With PBEsol ΔSCF on r2SCAN+rVV10 geometries, we obtain for an N atom (in H3N2; bonded to 2 H and N, and to Pt of the surface) of the adsorbed product of the step N2H4 → NHNH2* + H* (N2H4 dissociates at a bond to H) on pristine platinum (111) substrate (adsorbate coverage of 0.94 per nm²) (remark: the program warned about the relaxation's electronic state; the product may have lower forms) a binding energy of the N 1s photoemission line (zero at the Fermi level, calibrated using one measured line) of 400.69 eV. Calculations on pyridine adsorbed on β-Si3N4(10-10) with 4.5 NH2 and 4.5 NH per nm² (coverage 0.76 per nm², intact) with rev-vdW-DF2//r2SCAN+rVV10 (remark: not checked against measurements) yield an adsorption energy (negative if bound) of -0.55 eV. With r2SCAN molecular dynamics, we obtain for one impact of a neutral 15 eV Ar atom on reconstructed F-terminated a-Al2O3 surface (θ = 0°, impact point 0.1 Å from the topmost atom, F, trajectory 0.07 Å from F sitting 1.3 Å above the top and 0.98 Å from top-level Al, T = 0 K, at the instant of maximum force on the projectile) (remark: one trajectory, not a mean; a learned potential made the glass) a force experienced by the projectile of 19.9 eV/Å, a projectile distance to the closest fluorine atom of 1.68 Å and a projectile depth below the topmost host atom (negative if above) of -2.76 Å. Calculations on Rh replacing Hf (Rh_{Hf}) in monoclinic HfO2 [P2_1/c] (charge 0, spin 1/2, about C1 symmetry, nucleus: O with 1 Rh at 1.91 Å and 2 Hf at 2.09 to 2.16 Å, 1.91 Å from the atom with the most spin) with HSE06 yield an isotropic part of the ¹⁷O hyperfine tensor of -7.54 MHz, an anisotropic ¹⁷O hyperfine coupling constant b (A∥ = a + 2b) of -18.6 MHz, a ¹⁷O nuclear quadrupole coupling e²Qq/h of -6.03 MHz, an EFG asymmetry parameter η of 0.63, a N↑ − N↓ in the atom's Voronoi cell of 0.098 electrons and a local s-channel spin population (PAW-sphere projection) of 0.001 electrons. Calculations on a Zn atom (bonded to 4 O; 3.49 Å from the defect) at an O vacancy (charge +2; the missing O was bonded to 2 In and 2 Zn; nearest metals Zn at 2.4 Å, In at 2.5 Å, Zn at 2.7 Å, In at 2.8 Å and Zn at 2.9 Å) in amorphous In-Zn oxide (In:Zn = 1:1) with LAK on r2SCAN geometries (remark: such values missed their lab check; a learned potential made the glass; the sign means little, as η is near 1) yield a C_Q(⁶⁷Zn) of -15.8 MHz. With HSE06, we obtain for Tc on Al's site in wurtzite AlN [P63mc] (charge +1, spin 1/2, about Cs symmetry, nucleus: N with 1 Tc at 1.90 Å and 3 Al at 1.92 to 1.95 Å, 1.9 Å from the atom with the most spin) an isotropic hyperfine parameter A_iso of ¹⁴N of -1.09 MHz, a ¹⁴N dipolar HFCC A_dip (A∥ = A_iso + 2A_dip) of 4.02 MHz, a ¹⁴N quadrupole coupling constant e²qQ/h of 0.70 MHz, an EFG asymmetry parameter η of 0.49, a N↑ − N↓ in the atom's Voronoi cell of 0.070 electrons and a p-orbital spin population in the atom's PAW sphere of 0.035 electrons. Calculations on layered hexagonal (held flat) AlN with Zn on 16.7% of the cation sites and Si on 16.7% of the cation sites (clamped to the wurtzite phase's (0001) plane at +1% biaxial strain, one quasi-random Al32Zn8Si8N48 cell) with PBEsol (remark: not checked against measurements) yield an a-axis length of 3.136 Å and a lattice constant c of 4.486 Å. Calculations on the reaction Al* + 3 F* + 2 Hdmae(g) → Al vacancy + AlF(dmae)2(g) + 2 HF(g) (dmae = 2-dimethylaminoethoxide) at a top Al atom (originally bonded to 5 F) on α-AlF3(01-12) at its fivefold site (1.92 nm² cell) with RPBE//r2SCAN+rVV10 (remark: r2SCAN+rVV10 missed its lab check on which materials etch) yield a total reaction energy per atom removed of 3.08 eV. With transition-state theory on r2SCAN+rVV10, we obtain for one Ag adatom at the A step of Al(111), the step with a square microfacet (remark: this method missed its lab check on barriers) a Γ_hop per path for step descent at 25 °C of 4.4e+09 s⁻¹, a Γ_hop per path for step descent at 100 °C of 1.4e+10 s⁻¹ and a Γ_hop per path for step descent at 250 °C of 5.5e+10 s⁻¹. Calculations on the reaction Rh(C2H4)2(acac)* → Rh(C2H4)2* + acac* on Rh(211) precovered with 7.3 CO per nm² (1.78 nm² cell, acac: acetylacetonate) with harmonic transition-state theory on rev-vdW-DF2 (remark: this method missed its lab check on clean surfaces' barriers; the barrier may be far too high, as the path may not begin at the reactant's lowest pose; a lower path may have been missed; may be too fast, as any rise to the separated fragments isn't counted) yield a log₁₀ of the forward rate constant kf (s⁻¹) at 200 °C of 5.6, a log₁₀ of the forward rate constant kf (s⁻¹) at 300 °C of 6.9, a log₁₀ of the forward rate constant kf (s⁻¹) at 400 °C of 7.8 and a base-10 logarithm of the reaction probability per incident gas molecule at 300 °C, if not blocked by the layer of 0.0. With r2SCAN, we obtain for an O atom (bonded to 1 In and 2 Zn; 3.46 Å from the defect) at an O vacancy with one H 2.8 Å away (charge -1; as H on metal; the missing O was bonded to 3 In; the metals nearest to the vacant site are In at 1.4 Å, Zn at 2.0 Å, Zn at 2.4 Å, In at 2.5 Å and Zn at 3.2 Å) in non-crystalline In-Zn oxide of metal composition In:Zn = 2:1 (remark: not checked against measurements; a learned potential made the glass; the structure isn't a minimum in HSE06; it may ionize in a larger cell; metals trap two of the electrons, and in HSE06 such forms are almost never as stable as charge +1; without the cell's charged background, about 0.2 eV higher per unit of positive charge; with the core hole its sign may differ) an initial-state O 1s core-level binding energy shift relative to the O average in the defect-free film of -0.11 eV and an initial-state chemical shift of the O 1s XPS binding energy from the same atom's defect-free value of 0.18 eV. With harmonic transition-state theory on RPBE//rev-vdW-DF2, we obtain for the reaction Ni(CH2CHCH2)(Cp)* → Ni(cyclo[CCHCHCHCH])(CH2CHCH2)* + H* on Ni/Si-terminated NiSi(111) precovered with 3.5 CH3 per nm² (1.16 nm² cell) (remark: the barrier may be far too high, as the path may not begin at the reactant's lowest pose; the layer rearranges into a higher form than its reference, and a lower one may exist; may be too fast, as any rise to the separated fragments isn't counted) a base-10 logarithm of the reaction probability per incident gas molecule at 300 °C, if not blocked by the layer of -23.0. Calculations on an adsorbed Cl atom on the Si-terminated NiSi2(111) surface precovered with 15.6 Ni atoms/nm² (supercell area of 1.15 nm²) with r2SCAN+rVV10//rev-vdW-DF2 (remark: the same calculation in rev-vdW-DF2 missed its lab check on clean surfaces) yield an adsorption energy E_ads (negative = bound) of -3.31 eV and a ΔΔE_ads vs. clean surface (positive = weaker binding) of 0.36 eV. With r2SCAN with half a core hole, we obtain for an O atom (neighbours Zn at 1.93 Å (which has 4 O), Zn at 1.94 Å (3 O), Zn at 1.98 Å (4 O), In at 2.34 Å (6 O)) in InGaZnO4 quenched into the amorphous state at 270 K ps⁻¹ (undefected host, quenched structure no. 6, broadening width 1 eV, energies corrected to reproduce the experimental peak in ZnO) (remark: such values missed their lab check; a learned potential made the glass) an energy of the 5th of 5 peaks in the oxygen K-edge X-ray absorption spectrum of 546.8 eV. Calculations on 3C-SiC (F-43m) with Tl on 1.56% of the C sites (7.6×10²⁰ cm⁻³) (periodic array of neutral dopants, at the undoped r2SCAN lattice, no spin-orbit coupling) with TASK on r2SCAN geometries (remark: not checked against measurements) yield an EV(doped) − EV(undoped) with the host cores aligned of -0.116 eV, a retained spectral weight at the valence band maximum (VBM) of 88 %, a thallium character of the valence band edge of 0.6 %, an Ev(minority spin) − Ev(majority spin) of 0.010 eV, a host-core-aligned shift of the conduction band minimum (CBM) with doping of -0.014 eV and a CBM spectral weight of 96 %. With HSE06 on r2SCAN+rVV10 geometries, we obtain for monolayer PbTe (SnS type) (relaxed from a polar initial structure) (remark: not checked against measurements; it has no polar well) a valence-band maximum (VBM) energy referenced to the upper vacuum level, at a fraction 0.83 of the path from Γ to Y of -4.785 eV and an EC − E_vac,top at 0.89 of the Γ→Y path of -3.107 eV.